DFT results

ordered K0.5Na0.5ZnF3 (Fm-3m, #225), -3% uniaxial strain along [001] / GGA-PBE / calculated energy band gap: 3.3 eV